Formula	Symmetry	Theory	Cell volume per atom [Å3/atom]
AlAgAu₂	P4/mmm, #123	r²SCAN+D3(BJ)	16.4